Simulation summary

Mg4NPCl2 (I-4m2)
functional: DFT (PBEsol)
ΔHf: -1.04 eV per atom

rhombohedral ordered NiGe₀.₂₅Si₀.₇₅ (R3, no. 146), +0.5% biaxial strain in the (0001) plane
functional: DFT (PBEsol)
lattice parameter a: 6.395 angstrom
unit cell dimension c: 7.856 angstrom
D_calc: 7.012 g/cc
average nearest-neighbor distance ⟨dNN⟩: 2.363 angstrom
shortest Ni nearest-neighbour distance: 2.348 angstrom
largest Ni–ligand distance in the first coordination shell: 2.845 angstrom

monoclinic Cr₃GeNa₃O₈ (P2/m, no. 10), -1% uniaxial strain along [010]
functional: DFT (PBEsol)
volume per atom: 10.6 Å³/atom

Ba2LaRuO6 (R-3)
functional: DFT (PBE)
ΔHf: -2.38 eV per atom

orthorhombic potassium tantalum vanadium oxide K₂TaVO₆ (Amm2, no. 38)
functional: DFT (PBEsol)
ΔHf: -2.52 eV per atom

Sb₂SnTe₄, free-standing 2D crystal
functional: DFT (r2SCAN)
E_vac − E_VBM: 4.88 eV

cubic Br₄Ca₄Ge (P4̄3m, no. 215)
functional: hybrid DFT (HSE06)
theoretical band gap: 0.93 eV

trigonal ordered Ge₀.₈₇₅Sn₀.₁₂₅ (P3m1, no. 156)
functional: GFN1-xTB (tight binding)
volume per atom: 25.2 Å³/atom